First-principles data

BAlSbAs in Cm
functional: PET-MAD-S 1.6 (machine-learned potential)
formation energy from the elements: 0.07 eV/atom

SnPbZrRuO6 in Imm2
functional: r2SCAN
remark: doubtful: it includes the strain energy of another functional's geometry
formation energy from the elements: -1.92 eV/atom

Zn2SSe in F-43m
functional: PBE
formation energy from the elements: -0.75 eV/atom

Ru2WNb2Ta in P4mm
functional: LDA
formation energy from the elements: -0.19 eV/atom

Sr2HfZrO6 in Fm-3m
functional: PBEsol
formation energy from the elements: -3.42 eV/atom

stannite-type HgCu2SiTe4
functional: r²SCAN+D3(BJ)
remark: doubtful: it includes the strain energy of another functional's geometry
formation energy from the elements: -0.14 eV/atom

Na3InO2 in Pmmm
functional: r²SCAN+D4
formation energy from the elements: -1.04 eV/atom

Sn3S2Se4 in P-3m1
functional: PBE+D3(BJ)
formation energy from the elements: -0.41 eV/atom